First-principles data

Q: What does PW91 give for rhombohedral AgAsSe₂ [R-3m, No. 166]?
A: The N(E) within ~0.2 eV of EF is 0.107 states/eV per atom.